| Crystal | System | Method | Remark | Result |
|---|---|---|---|---|
| Pca2₁ Hf0.5Zr0.5O2 with 6.25% Sn on the cation sites | (111)-oriented film at -2% epitaxial strain, biaxial, one Hf15Zr15Sn2O64 special quasirandom structure, uniform switching through the t-phase | r2SCAN+rVV10 | not checked against measurements | polarisation switching barrier 48.0 meV per formula unit; energy of the switched state relative to the initial state, with the dopant sites unchanged -1.5 meV per formula unit; Psp (half the switching charge along c) 56.9 μC/cm2; out-of-plane spontaneous polarization 34.0 μC/cm2 |
| HfO2:(La,H) in the polar Pca2₁ phase, 6.25% cation-site La and 3.12% anion-site H | stress-free, single Hf30La2O62H2 special quasirandom structure, lowest-barrier path found without constraints for polarization reversal in 32 formula units | r2SCAN | not checked against measurements | polarisation switching barrier 44.7 meV per formula unit |
| ZrO2:(Al,H) in the polar Pca2₁ phase, 3.12% cation-site Al and 1.56% anion-site H | zero external stress, single Zr31AlO63H SQS cell, concerted ferroelectric switching by O migration across the cation layers via Pbcm | r2SCAN+rVV10 | not checked against measurements | polarisation switching barrier 129.4 meV per formula unit; energy of the switched state relative to the initial state, with the dopant sites unchanged 17.0 meV per formula unit; Psp (half the switching charge along c) 69.6 μC/cm2 |
| polar orthorhombic (Pca21) HfO2 with Y on 12.5% of the cation sites and compensating vacancies on 3.12% of the O sites | (001) film at 0% biaxial strain, one quasi-random Hf28Y4O62 cell, uniform polarization reversal through the tetragonal structure | PBEsol | not checked against measurements; the tetragonal structure is distorted | polarisation switching barrier 37.0 meV per formula unit; energy of the switched state relative to the initial state, with the dopant sites unchanged 33.9 meV per formula unit; Psp (half the switching charge along c) 38.1 μC/cm2 |
| polar Pca2₁ phase of ZrO2 with 6.25 cat.% Ho and compensating vacancies on 1.56% of O sites | stress-free boundary conditions, one quasirandom Zr30Ho2O63 simulation cell, whole-cell polarization switching that swaps polar and spacer layers | PBEsol | not checked against measurements | polarisation switching barrier 32.6 meV per formula unit; energy of the switched state relative to the initial state, with the dopant sites unchanged 16.0 meV per formula unit; Psp (half the switching charge along c) 48.3 μC/cm2 |
| orthorhombic Pca2₁ Hf0.5Zr0.5O2 | (101)-oriented film at +2% epitaxial strain, biaxial, one Hf16Zr16O64 special quasirandom structure, uniform switching through the t-phase | PBEsol | not checked against measurements; the tetragonal structure is distorted | polarisation switching barrier 41.3 meV per formula unit; Psp (half the switching charge along c) 48.8 μC/cm2 |
| wurtzite Al0.75Sc0.25N in which Be replaces 8.33% of the cations and O replaces 8.33% of the anions | stress-free, single Al32Sc12Be4N44O4 special quasirandom structure, lowest-barrier path found without constraints for polarization reversal in 48 formula units | r2SCAN | not checked against measurements | polarisation switching barrier 64.6 meV per formula unit |
| polar Pca2₁ phase of Hf0.5Zr0.5O2 with 3.12 cat.% Zn and compensating vacancies on 1.56% of O sites | (111) film, -2% biaxial strain, Zr16Hf15ZnO63 SQS cell, homogeneous polarization switching with polar and spacer layers interchanged | r2SCAN+rVV10 | not checked against measurements | polarisation switching barrier 47.8 meV per formula unit; energy of the switched state relative to the initial state, with the dopant sites unchanged 25.2 meV per formula unit; Psp (half the switching charge along c) 53.9 μC/cm2; out-of-plane spontaneous polarization 32.2 μC/cm2 |
| polar Pca2₁ phase of HfO2 with 6.25 cat.% Sc and compensating vacancies on 1.56% of O sites | (111)-oriented film at -3% epitaxial strain, biaxial, one Hf30Sc2O63 special quasirandom structure, uniform switching through the t-phase | PBEsol | not checked against measurements | polarisation switching barrier 34.4 meV per formula unit; energy of the switched state relative to the initial state, with the dopant sites unchanged 0.4 meV per formula unit; Psp (half the switching charge along c) 54.8 μC/cm2 |
| w-GaN:In with In at 8.33% of cation sites | (0001) film, equibiaxial strain -3%, one SQS realization (Ga44In4N48), lowest unconstrained path found for polarization switching in 48 f.u. | r2SCAN | not checked against measurements | polarisation switching barrier 126.3 meV per formula unit |
| Ca and Hf co-doped wurtzite AlN (16.7% and 16.7% of cation sites, respectively) | (0001) film, equibiaxial strain -2%, one SQS realization (Al32Ca8Hf8N48), lowest unconstrained path found for polarization switching in 48 f.u. | r2SCAN | not checked against measurements | polarisation switching barrier 36.9 meV per formula unit |
| polar orthorhombic (Pca21) HfO2 with La on 3.12% of the cation sites and H on 1.56% of the anion sites | stress-free, one quasi-random Hf31LaO63H cell, uniform polarization reversal through the tetragonal structure | PBEsol | not checked against measurements | polarisation switching barrier 78.7 meV per formula unit; energy of the switched state relative to the initial state, with the dopant sites unchanged 12.3 meV per formula unit; Psp (half the switching charge along c) 51.8 μC/cm2 |